DFT results

4-formula-unit SrTiO$_3$ perovskite supercell with 1 Ba substituted for Sr, epitaxial (111) film, misfit strain -2%, Pm symmetry
functional: GGA-PBEsol
remark: not checked against measurements; for one orientation of the dopants
strain energy relative to the stress-free cell: 52.6 meV per formula unit
mean in-plane stress (positive if tensile): -7.4 GPa

Si(110) with a full monolayer of H, one bound to each top Si atom, surface Si atom (bonded to 3 Si, and to F of the adsorbate; level with the adsorbate-free surface's top heavy atom; one of 2 alike) beside reacted XeF2 (split into Xe (with no bond to the surface) and 2 × F (on Si)), at a coverage of 0.80/nm²
functional: r²SCAN+rVV10
remark: other products may be lower
shortest bond length Si-Si: 2.34 Å
longest bond length Si-Si: 2.35 Å
bond length Si-F (to the adsorbate): 1.62 Å

a-InGaZnO (In:Ga:Zn = 1:3:2), Ga atom (bonded to 5 O; 3.51 Å from the defect) at interstitial H (charge -1; as H on metal; nearest metals In at 1.8 Å, Ga at 2.7 Å, Ga at 2.7 Å, Zn at 2.8 Å and Zn at 2.9 Å)
functional: HSE06 on r²SCAN geometries
remark: such values missed their lab check; a learned potential made the glass; usually not the lowest form at this charge
quadrupole coupling C_Q of ⁷¹Ga: -15.9 MHz

a-InGaZnO (In:Ga:Zn = 4:2:3), H atom (neighbours Zn at 1.72 Å (which has 4 O), In at 2.38 Å (5 O); nearest O at 2.33 and 2.63 Å) with the most spin in its sphere at interstitial H (charge 0; as H on metal; nearest metals Zn at 1.7 Å, In at 2.4 Å, Zn at 3.0 Å, In at 3.2 Å and Zn at 3.2 Å)
functional: HSE06 on r²SCAN geometries
remark: a learned potential made the glass; the structure isn't a minimum in HSE06; this form is never the stable one in HSE06
isotropic ¹H hyperfine coupling: 940 MHz
principal ¹H hyperfine value (smallest in size): 938 MHz
principal ¹H hyperfine value (middle in size): 940 MHz
principal ¹H hyperfine value (largest in size): 943 MHz

clean (100) facet of MgO, etch step NF3(g) → F (on 1 Mg) + NF2 (on 3 Mg and 1 O) (NF3 breaking its N-F bond), lateral cell size: 1.41 nm²
functional: transition-state theory on r²SCAN+rVV10
remark: not checked against measurements
log10 of the rate of crossing the barrier in s⁻¹ (from the gas at 1 Torr, per free site, 25 °C): -9.6
log10 of the rate of crossing the barrier in s⁻¹ (from the gas at 1 Torr, per free site, 250 °C): -4.5
log10 of the rate of crossing the barrier in s⁻¹ (from the gas at 1 Torr, per free site, 600 °C): -1.6
log10 of the rate constant of crossing the barrier in s⁻¹ (from the adsorbed state, 25 °C): -3.6
log10 of the rate constant of crossing the barrier in s⁻¹ (from the adsorbed state, 250 °C): 3.5
log10 of the rate constant of crossing the barrier in s⁻¹ (from the adsorbed state, 600 °C): 7.3

gas-phase reaction ZnMe(OMe) → ZnHMe + HCHO
functional: transition-state theory on ωB97M-V//PBE0-D3(BJ)
remark: not checked against measurements
log10 of the high-pressure rate constant in s⁻¹ (200 °C): -4.7
log10 of the high-pressure rate constant in s⁻¹ (300 °C): -1.6
log10 of the high-pressure rate constant in s⁻¹ (400 °C): 0.6

hydrogen-free a-SiOC containing 9 at.% carbon (Si$_{42}$C$_{10}$O$_{64}$ cell), reaction Si-O + HF → Si-F + H-O of one molecule with one Si-O bond, local geometry of one site selected for a low transition state: Si–O 1.67 Å, Si–O–Si 133°, 4 O nearest neighbours at the attacked Si, 2 Si at the leaving O
functional: transition-state theory on r²SCAN+rVV10
remark: not checked against measurements; the glass is a bond-switching model; no tunnelling or back reaction
log10 of the prefactor in s⁻¹ (including the zero-point term, 900 °C): 12.1

O vacancy capturing one H in amorphous In-Ga-O (In:Ga = 3:1), q = +1, d(H–Ga) = 1.57 Å, d$_{min}$(H···O) = 2.71 Å
functional: r²SCAN
remark: a learned potential made the glass; this method's wavenumbers just missed their lab check
highest harmonic wavenumber of H: 1844 cm-1
Bader charge of H: -0.42 e

gas-phase reaction CH2CHNCH2 → CH2CH + CH2N
functional: optB88-vdW//PBE0-D3(BJ)
remark: not checked against measurements
reaction enthalpy at 298 K: 359.7 kJ/mol

one F atom filling a single Si vacancy 3.0 Å beneath the Co/Si-terminated (100) facet of CoSi, F displaced from the lattice site after relaxation
functional: rev-vdW-DF2
remark: this method missed its lab check on pure metals; the clean slab may be magnetic
substitution energy (F taken from gaseous HF minus ½ H2, Si returned to solid Si): 4.06 eV

oxygen vacancy (V_O) in amorphous indium gallium zinc oxide with In:Ga:Zn = 5:1:6, number of atoms: 162, sample index: 7
functional: r²SCAN
remark: a learned potential made the glass; not checked against measurements
mean energy over all O sites, relative to the most stable form found (charge +2, each only locally relaxed): 1.37 eV
standard deviation of the energy over all O sites (charge +2, each only locally relaxed): 0.71 eV

amorphous In-Zn oxide (In:Zn = 1:5), O atom (bonded to 2 In and 2 Zn; 3.29 Å from the defect) at interstitial H (charge -1; as H on metal; nearest metals Zn at 1.7 Å, Zn at 1.7 Å, In at 2.7 Å, In at 3.0 Å and Zn at 3.0 Å)
functional: HSE06 on r²SCAN geometries
remark: such values missed their lab check; a learned potential made the glass; usually not the lowest form at this charge
quadrupole coupling C_Q of ¹⁷O: 2.44 MHz

rutile VO2 (space group P42/mnm)
functional: optB88-vdW//rev-vdW-DF2
remark: not checked against measurements; has imaginary modes; open d shells are described poorly without a U
harmonic free energy of formation at 200 °C (from solid V and O2 gas at 1 bar): -2.326 eV/atom
harmonic free energy of formation at 300 °C (from solid V and O2 gas at 1 bar): -2.269 eV/atom
harmonic free energy of formation at 400 °C (from solid V and O2 gas at 1 bar): -2.212 eV/atom

monoclinic HfO2 (space group P21/c), interstitial N next to interstitial N, charge +4, Ci symmetry, local vibrational mode: the 2nd highest of 5, shared by the defect's N and N
functional: r²SCAN
remark: its lab check passed, but had no case like this
harmonic wavenumber: 984 cm-1
harmonic wavenumber (¹⁵N in place of ¹⁴N at both of the defect's N): 963 cm-1

a-InGaZnO (In:Ga:Zn = 1:3:6), O atom (neighbours Ga at 1.83 Å (which has 4 O), Zn at 1.96 Å (5 O), In at 2.07 Å (6 O); 2.33 Å from the defect) at an O vacancy (charge +1; the missing O was bonded to 2 Ga and 1 Zn; nearest metals Ga at 1.5 Å, Ga at 1.6 Å, Zn at 3.0 Å, Zn at 3.1 Å and Zn at 3.5 Å)
functional: HSE06 on r²SCAN geometries
remark: a learned potential made the glass; this form is never the stable one in HSE06
net s spin on the atom (in its PAW sphere): 0.006 electrons
net p spin on the atom (in its PAW sphere): 0.049 electrons

unsupported 2-cation-layer ZrO$_2$ (010) slab cleaved from the monoclinic P21/c phase, unpassivated
functional: r²SCAN+rVV10
remark: not checked against measurements; it may have no barrier to the lower form; only metastable; the k-mesh can miss a band edge
ionisation energy (face with the higher vacuum level): 7.38 eV
ionisation energy (face with the lower vacuum level): 7.35 eV
electron affinity (face with the higher vacuum level): 3.75 eV
electron affinity (face with the lower vacuum level): 3.71 eV
theoretical band gap (counting any surface states): 3.6 eV

A15 Nb3Ga (space group Pm-3n), r2SCAN structure
functional: HSE
remark: the lattice has imaginary phonons at 295 K in one or more functionals
mean Fermi velocity: 3.92 ×10⁵ m/s

indium monophosphide (space group F-43m, no. 216), Y_In at the (111) CTB, ortho-twin, in the 0 charge state
functional: r²SCAN (VASP)
remark: not checked against measurements
segregation energy (on the site nearest the fault plane, negative if bound): -0.045 eV
segregation energy (on the lowest site near the fault, negative if bound): -0.052 eV
change in the fault energy per 1% of sites (of the In sites, estimated for a dilute random solution): -1.0 mJ/m²

bare α-Al2O3(0001), N atom (in H8NSi3; bonded to 3 Si, and to Al of the surface) of reacted trisilylamine (split into H8NSi3 (on Al and O) and H (on Al)), coverage 0.73 per nm²
functional: HSE06 ΔSCF on r²SCAN+rVV10 geometries
remark: its lab check passed, but had no case like this; other products may be lower
core-level N 1s binding energy (from the vacuum level of the adsorbate-free surface, calibrated to one measured line): 402.66 eV

gaseous RuCl2(CO)2, name: dicarbonyldichlororuthenium
functional: PBE0-D3(BJ)//ωB97X-D3(BJ)
remark: not checked against measurements; a ground state's spin is unsure
adiabatic ionization energy: 9.33 eV

amorphous phase of Si$_3$N$_4$, one H2 molecule, at the minimum-energy site of one simulation cell, centre 2.47 Å from the closest atom of the guest-free glass, closest contact H···Si = 2.44 Å
functional: PBE0-D3(BJ) on r²SCAN+rVV10 geometries
remark: not checked against measurements; a learned potential made the glass; for the intact gas, which may also react with the glass
solution energy (from the free gas, negative if bound): -0.09 eV

bare Cu(111) surface relative to amorphous HfO$_2$ with 6.7 OH nm⁻², initial uptake of tetrakis(tert-butoxo)hafnium after the inhibitor pyridine (100 Pa; a full layer wherever it stays), p$_{precursor}$ = 10 Pa
functional: transition-state theory on r²SCAN+rVV10 (no better than guessing on published processes)
remark: this method missed its lab check on sticking probabilities; first steps on ideal surfaces, not a film's selectivity; one patch of a glass that a learned potential made; the limits are for a further step that takes 1 s or no time; this approach missed its lab check on selectivity; uptake on Cu(111) is rough
lower limit of log10 of the uptake rate on Cu(111) over that on HfO2 (350 °C): -3.9
upper limit of log10 of the uptake rate on Cu(111) over that on HfO2 (350 °C): -0.2

bare W(110) surface relative to amorphous SiO$_2$ with 4.1 OH nm⁻², initial uptake of HfCl4 after the inhibitor trichloro(propyl)silane (100 Pa; a full layer wherever it stays), p$_{precursor}$ = 10 Pa
functional: transition-state theory on optB88-vdW//r²SCAN+rVV10 (no better than guessing on published processes)
remark: r2SCAN+rVV10 missed its lab check on sticking probabilities; first steps on ideal surfaces, not a film's selectivity; one patch of a glass that a learned potential made; the slab has a lower form; this approach missed its lab check on selectivity; uptake on W(110) is rough
log10 of the uptake rate on W(110) over that on SiO2 (150 °C): 0.0
log10 of the uptake rate on W(110) over that on SiO2 (250 °C): -0.3

a-InGaZnO (In:Ga:Zn = 1:4:1), Ga atom (neighbours O at 1.79, 1.83, 1.88 and 1.90 Å; nearest metal Ga at 2.91 Å; 2.97 Å from the defect) at interstitial H (charge +1; as a hydroxyl; nearest metals Ga at 2.4 Å, Ga at 2.6 Å, In at 2.6 Å, Ga at 2.8 Å and Ga at 2.9 Å)
functional: r²SCAN ΔSCF
remark: not checked against measurements; a learned potential made the glass; includes a lasting rearrangement of the glass; without the cell's charged background, about 0.2 eV higher per unit of positive charge
core-level Ga 2p binding-energy shift (relative to its element's mean in the defect-free film): 0.45 eV

gas-phase dissociative ionization e⁻ + MoCpCl(CO)3 → MoCp(CO)3 + Cl⁺ + 2 e⁻
functional: B2GP-PLYP-D3(BJ)//ωB97X-D3(BJ)
remark: not checked against measurements
thermochemical threshold energy at 0 K: 16.02 eV

copper substituting for silicon at the (211) twin boundary in C11b WSi$_2$, area per solute atom of 0.85 nm²
functional: r²SCAN
remark: not checked against measurements
segregation energy from a substitutional site in bulk WSi2 (negative if bound) (most stable site): -0.77 eV

disilicon dinitride oxide (space group Cmc2$_1$, no. 36), substitutional Fe on the Si site, ground-state configuration in each charge state
functional: DD-r²SCAN
remark: not checked against measurements
relaxation volume (charge -2, Fermi level at the valence band top): 15.6 Å³
relaxation volume (charge -2, Fermi level at the conduction band bottom): -4.7 Å³

ZB indium monoarsenide, F interstitial, charge state -1, free-carrier scattering neglected, defect concentration 1 × 10²⁰ cm⁻³, T = 300 K, RTA
functional: HSE06 (partly with r²SCAN force constants) + T-matrix and Boltzmann transport
remark: the same calculation in r2SCAN missed its lab check on dopants that give free carriers; the defect's scattering is probably a little low
phonon frequency (below which 50% of the heat is carried): 0.98 THz
phonon mean free path (below which 50% of the heat is carried): 470 nm

methylated a-SiO$_2$ (SiOCH model) with 2.8 Si-CH$_3$ and 1.4 OH per nm², reaction O-H* + RuCp2 → O-Ru(C5H5)* + CpH (RuCp2 = bis(cyclopentadienyl)ruthenium) at a full inhibitor layer of bis(dimethylamino)dimethylsilane (bound by SiMe2(NMe2)2 + H* → SiC4H12N* + C2H7N; 0.7 per nm²), A = 1.45 nm², P = 10 Pa
functional: transition-state theory on r²SCAN+rVV10
remark: not checked against measurements; one patch of a glass that a learned potential made; the slab may have a lower form; with estimated vibrations
log10 of the net rate per site in s⁻¹, ignoring competing reactions (150 °C): -26.2
log10 of the net rate per site in s⁻¹, ignoring competing reactions (250 °C): -20.3
log10 of the net rate per site in s⁻¹, ignoring competing reactions (350 °C): -16.3

gaseous VH3⁻, quartet, anion of: vanadium trihydride
functional: ωB97X-D3(BJ)
Hirshfeld charge on the V atom: -0.16 e
Hirshfeld charge on each H atom: -0.28 e
Hirshfeld spin population on the V atom: 2.97
Hirshfeld spin population on each H atom: 0.01

gas-phase dissociative ionization e⁻ + AsH(NMe2) → AsH + NMe2⁺ + 2 e⁻
functional: ωB97M-V//ωB97X-D3(BJ)
remark: not checked against measurements; a ground state's spin is unsure; the ion is taken intact, though it has a lower isomer
thermochemical threshold energy at 0 K: 11.16 eV

InGaZnO$_4$ (amorphous), O atom (bonded to 1 Ga and 3 Zn; 3.55 Å from the defect) at an O vacancy holding two H (charge +2; as one H on metal and a hydroxyl; the missing O was bonded to 3 In and 1 Ga; nearest metals In at 2.1 Å, In at 2.2 Å, Ga at 2.3 Å, In at 2.4 Å and Ga at 3.4 Å)
functional: r²SCAN
remark: not checked against measurements; a learned potential made the glass; without the cell's charged background, about 0.2 eV higher per unit of positive charge; with the core hole its sign may differ
initial-state O 1s binding-energy shift (relative to its element's mean in the defect-free film): 0.34 eV
initial-state O 1s binding-energy shift (relative to the same atom without the defect): 0.17 eV